Q: What does r2SCAN+rVV10 give for WCl5 on a Si(100)-(2×1) slab whose dimer atoms each carry one Cl (adsorbed without dissociation, 0.85/nm²)?
A: The sum of the net atomic Bader charges over the adsorbate is 0.00 e, the change in vacuum level on adsorption is 0.20 eV and the size of the Hirshfeld-partitioned spin moment on the adsorbed species is 1.00 μB.